Calculated properties

When As substituting for Se (site 1 of 3) in Hg2Cd4S3Se3 (Pmm2, no. 25) (1 in 6) is calculated with HSE06 (remark: doubtful: it includes the strain energy of another functional's geometry), the substitution energy is 2.41 eV. When Pb substituting for Ag in SnHgAg2Se2Te2 (C2, no. 5) (1 in 8) is calculated with PET-OMat-S (machine-learned potential), the substitution energy is -0.06 eV. When C substituting for As in Al3Ga3As2Sb4 (Pmm2, no. 25) (1 in 8) is calculated with r2SCAN+D4 (remark: doubtful), the substitution energy is 2.44 eV. We ran PBEsol on Sn substituting for Te in wurtzite CdTe (P63mc) (1 in 18) (remark: doubtful) and found that its substitution energy is 2.53 eV.